First-principles data

Formula; Symmetry; Case; Method; Result
RuRh2; P-3m1; -; HSE06; "electronic density of states near the Fermi level (within about 0.2 eV) 0.826 states/eV per atom; avg. Fermi velocity v_F 6.935 10⁵ m/s"
HgCuSTe; R3m; -; LDA; electronic density of states near the Fermi level (within about 0.2 eV) 0.538 states/eV per atom
SnTiSe2Te2; P3m1; -; LDA; electronic density of states near the Fermi level (within about 0.2 eV) 0.446 states/eV per atom
orthorhombic HfWPt4; Pmmm, #47; -; r2SCAN-L; electronic density of states near the Fermi level (within about 0.2 eV) 0.502 states/eV per atom
FeCu4S4; I-42m; -; r²SCAN; "electronic density of states near the Fermi level (within about 0.2 eV) 0.322 states/eV per atom; spin polarization ratio near the Fermi energy 91.21 %; largest single-site spin moment (m_max) 3.272 μB"
monoclinic Re3S2SeTe3; Cm, #8; at 6 GPa; r2SCAN+D3(BJ); electronic density of states near the Fermi level (within about 0.2 eV) 0.419 states/eV per atom
MoB4; P63/mmc; -; LDA; electronic density of states near the Fermi level (within about 0.2 eV) 0.129 states/eV per atom
trigonal HfZrTiSe6; P3m1, #156; using the HfZrTiS6 cell parameters; PBEsol; electronic density of states near the Fermi level (within about 0.2 eV) 0.230 states/eV per atom